{"compound": "CsICl2(11-20) surface", "space_group": "R-3m, no. 166", "system": "6.0 Å thin film", "method": "HSE06@PBE", "ionization potential [eV]": 6.75}
{"compound": "cubic Ag2O(111) surface", "space_group": "Pn-3m, no. 224", "system": "8.1 Å thin film", "method": "LDA", "ionization potential [eV]": 5.53}
{"compound": "ScGe2SbTe5", "space_group": "P3m1, no. 156", "system": "substitutional P impurity at the Te site (next to 3 Ge and 3 Sc), dopant: P, 20%", "method": "rev-vdW-DF2", "lattice constant a [Å]": 4.054, "lattice constant c [Å]": 16.81, "mean distance from the doped site to its 6 nearest neighbours [Å]": 2.714, "change in volume per atom [%]": -8.892}
{"compound": "BaAl4", "space_group": "I4/mmm, no. 139", "system": "substitutional Ge impurity at the Al site (5-fold site), (001)-oriented, in-plane biaxial strain of +1.5%, 1 of 20 sites doped", "method": "rev-vdW-DF2", "density of states within about 0.4 eV of the Fermi level [states/eV per atom]": 0.300}
{"compound": "BO2N", "space_group": "Pmm2, no. 25", "system": "2D sheet, 1L", "method": "HSE06@PBE", "remark": "doubtful", "electron affinity [eV]": 6.23}
{"compound": "ordered MnSb0.5As0.5", "space_group": "P-6m2, no. 187", "method": "PW91", "calculated band gap [eV]": 0.00}
{"compound": "Sn2GeSTe2(11-20) surface", "space_group": "P3m1, no. 156", "system": "8.4 Å thin film", "method": "HSE06", "calculated smallest direct gap [eV]": 1.150}
{"compound": "c-BP", "system": "substitutional Ge impurity at the P site, substitution level 1/27", "method": "PBE", "substitution energy [eV]": 2.27}
{"compound": "LiGaSe2(11-20) surface", "space_group": "R3m, no. 160", "system": "4.1 Å thin film", "method": "PBEsol", "ionization potential [eV]": 6.30}
{"compound": "ordered Mg0.5Zn0.5O(11-20) surface", "space_group": "P3m1, no. 156", "system": "6.5 Å thin film", "method": "PBE", "ionization potential [eV]": 5.41}
{"compound": "fluorite-type PtSn2(111) surface", "system": "7.6 Å thin film", "method": "LDA", "work function [eV]": 4.48}
{"compound": "AlGa2N3", "space_group": "Imm2, no. 44", "system": "neutral Al vacancy defect, 30-atom host supercell", "method": "PBEsol", "net spin moment of the cell [μB]": 3, "largest spin moment on one atom [μB]": 0.447}